First-principles data

Li2AgHF2 (space group P-3m1), +1.5% biaxial strain in the (0001) plane
functional: PET-MAD-S 1.6 (machine-learned potential)
energy relative to the unstrained cell: 1.685 meV/atom
mean in-plane stress, positive in tension: 1.736 GPa

yttrium orthotantalate (space group P2₁), (001)-plane biaxial strain: +2.4%, cell clamped out of plane
functional: DFT-PBE
remark: doubtful: it includes the strain energy of another functional's geometry
energy relative to the unstrained cell: -2.902 meV/atom